First-principles data

Formula & Symmetry & System & Functional & Remark & Result \\
\hline
cadmium mercury sulfide Cd$_3$HgS$_4$ & Amm2, No. 38 & - & MS2 & - & hole effective mass m$_h$* harmonically averaged over directions 0.274 m₀ \\
hafnium molybdenum tungsten oxide Hf$_2$MoWO$_{10}$ & Pm, No. 6 & - & SCAN & doubtful & hole effective mass m$_h$* harmonically averaged over directions 2.800 m₀ \\
Cr$_2$AsPS$_8$ & Cm, No. 8 & - & PBEsol+U+SOC & - & hole effective mass m$_h$* harmonically averaged over directions 0.935 m₀; maximum site-projected spin moment 3.210 μ_B; maximum absolute m$_{orb}$ over all atomic sites 0.022 μ_B \\
SnGeSb$_4$Te$_8$ & C2/m, No. 12 & nanosheet, layer count 2 & r²SCAN+rVV10 & doubtful & hole effective mass m$_h$* harmonically averaged over directions 0.254 m₀ \\
Ga$_4$AlP$_3$As$_2$ & R3m, No. 160 & - & TM & - & hole effective mass m$_h$* harmonically averaged over directions 0.194 m₀ \\
calcium scandium bismuth oxide Ca$_2$ScBiO$_6$ & P2$_1$/c, No. 14 & - & DFT (PBEsol) & doubtful & hole effective mass m$_h$* harmonically averaged over directions 2.003 m₀ \\
Ge8Se2TeS5 & Cm & - & DFT-LDA & doubtful: the gap is so narrow that the bands may be inverted & hole effective mass m$_h$* harmonically averaged over directions 0.210 m₀ \\
CuAlSTe & Cc, No. 9 & - & DFT (PBEsol) & - & hole effective mass m$_h$* harmonically averaged over directions 0.351 m₀; Hill shear modulus 29.74 GPa; modulus of elasticity (Hill average) 78.38 GPa; Poisson's ratio from the Hill-averaged bulk and shear moduli 0.318; v$_L$ (polycrystal) 4.866 km/s; transverse acoustic velocity v$_T$ in polycrystalline form 2.516 km/s \\
TeAsCl & P63mc & - & mBEEF & - & hole effective mass m$_h$* harmonically averaged over directions 0.736 m₀ \\
CuMgP$_2$O$_7$ & C2/c, No. 15 & - & DFT (r2SCAN) & - & hole effective mass m$_h$* harmonically averaged over directions 1.882 m₀; maximum site-projected spin moment 0.731 μ_B \\
yttrium scandium aluminum oxide YScAl$_2$O$_6$ & Pmn2$_1$, No. 31 & - & r²SCAN+D3(BJ)-ATM & - & hole effective mass m$_h$* harmonically averaged over directions 1.102 m₀; energy of mixing ΔE$_{mix}$ (reference states: ScAlO$_3$ and YAlO$_3$, both in space group Pnma) 15.56 meV per atom \\
francium sodium lithium phosphide FrNaLiP & Pmn2$_1$, No. 31 & - & DFT (PBEsol) & - & hole effective mass m$_h$* harmonically averaged over directions 0.949 m₀; Hill shear modulus 8.16 GPa; modulus of elasticity (Hill average) 21.30 GPa; highest Γ-point phonon frequency of the simulation cell 318.6 cm⁻¹; energy of mixing ΔE$_{mix}$ (reference states: FrNa$_2$P and FrLi$_2$P, both in space group Pmmn) 49.78 meV per atom; Poisson's ratio from the Hill-averaged bulk and shear moduli 0.306 \\
HgZn4S4Se & Imm2 & - & PBEsol+D3(BJ) & - & hole effective mass m$_h$* harmonically averaged over directions 0.314 m₀ \\
Ga2SeS & Imm2 & sheet, 2 layers & rev-vdW-DF2 & - & hole effective mass m$_h$* harmonically averaged over directions 2.675 m₀ \\
sodium lithium silver chloride NaLiAg$_4$Cl$_6$ & Cmmm, No. 65 & - & LDA (VWN) & - & hole effective mass m$_h$* harmonically averaged over directions 0.675 m₀ \\
SnTeS$_4$ & C2/m, No. 12 & nanosheet, layer count 2 & DFT-LDA & - & hole effective mass m$_h$* harmonically averaged over directions 0.485 m₀ \\
Sn$_3$S$_4$Se$_2$ & C2/m, No. 12 & nanosheet, layer count 2 & DFT-LDA & - & hole effective mass m$_h$* harmonically averaged over directions 0.337 m₀ \\
W2S3Te & C2/m & sheet, 2 layers & GLLB-SC & - & hole effective mass m$_h$* harmonically averaged over directions 0.781 m₀ \\
Cs$_2$AgCoI$_2$Cl$_4$ & C2/m, No. 12 & - & hybrid DFT (HSE06) & - & hole effective mass m$_h$* harmonically averaged over directions 3.971 m₀; energy of mixing ΔE$_{mix}$ (reference states: Cs$_2$AgCoCl$_6$ and Cs$_2$AgCoI$_6$, both in space group P$\bar{3}$m1) 0.387 meV per atom \\
AsP5 & Cm & - & r²SCAN+D3(BJ) & - & hole effective mass m$_h$* harmonically averaged over directions 0.390 m₀ \\
sodium zirconium chloride Na$_2$ZrCl$_6$ & R$\bar{3}$, No. 148 & nanosheet, layer number N = 1 & rVV10 & doubtful & hole effective mass m$_h$* harmonically averaged over directions 5.493 m₀ \\
Sn$_2$HgO$_2$Cl$_2$ & C2/m, No. 12 & - & DFT (PBEsol) & doubtful & hole effective mass m$_h$* harmonically averaged over directions 1.145 m₀ \\
barium zirconium oxide Ba$_2$Zr$_3$O$_8$ & C2/m, No. 12 & - & SG4 & doubtful & hole effective mass m$_h$* harmonically averaged over directions 2.856 m₀ \\
SrAg$_2$SeTe & P3m1, No. 156 & - & DFT (PBEsol) & doubtful: the gap is so narrow that the bands may be inverted & hole effective mass m$_h$* harmonically averaged over directions 0.138 m₀ \\
Na$_2$GaBO$_4$ & I$\bar{4}$, No. 82 & - & DFT (r2SCAN) & - & hole effective mass m$_h$* harmonically averaged over directions 2.719 m₀ \\
InAl2P3 & Cc & - & r²SCAN+D3(BJ) & - & hole effective mass m$_h$* harmonically averaged over directions 0.324 m₀ \\
Pd2GeO6 & C2/m & sheet, 2 layers & HSEsol & doubtful & hole effective mass m$_h$* harmonically averaged over directions 2.847 m₀ \\
cesium thallium niobium telluride CsTl$_2$NbTe$_4$ & I$\bar{4}$2m, No. 121 & - & DFT (PBEsol) & - & hole effective mass m$_h$* harmonically averaged over directions 0.450 m₀; Hill shear modulus 5.93 GPa; modulus of elasticity (Hill average) 15.88 GPa; elastic constant C$_{11}$ 41.82 GPa; elastic constant C$_{12}$ 9.79 GPa \\
calcium manganese bromide Ca$_2$MnBr$_6$ & C2/m, No. 12 & nanosheet, layer number N = 1 & optPBE-vdW & - & hole effective mass m$_h$* harmonically averaged over directions 1.210 m₀; maximum site-projected spin moment 4.419 μ_B \\
BiInSb$_2$Se$_6$ & Cm, No. 8 & nanosheet, layer count 2 & r²SCAN+D3(BJ) & doubtful & hole effective mass m$_h$* harmonically averaged over directions 0.883 m₀ \\
AlAsO$_4$ & Cmmm, No. 65 & - & DFT (r2SCAN) & - & hole effective mass m$_h$* harmonically averaged over directions 1.278 m₀ \\
Bi$_4$SnSiO$_{10}$ & Cm, No. 8 & - & LAK & doubtful & hole effective mass m$_h$* harmonically averaged over directions 1.555 m₀ \\